Simulation summary

## the gas-phase dissociation RhCp(thf) → Rh(thf) + Cp, thf: tetrahydrofuran
ωB97M-V//ωB97X-D3(BJ) results
remark: not checked against measurements; a ground state's spin is unsure
bond dissociation energy at 0 K: 3.40 eV

## the gas-phase dissociation MoCl2Br2 → MoCl2Br + Br
r²SCAN-D4//ωB97X-D3(BJ) results
remark: not checked against measurements
bond dissociation energy at 0 K: 3.10 eV